## In4C6Te5 in R3m, #160
r2SCAN+rVV10 results
net magnetization: 0.0 Bohr magnetons per atom

## KNaTiCl6 in P21, #4
r2SCAN+U+rVV10 results
net magnetization: 0.0 Bohr magnetons per atom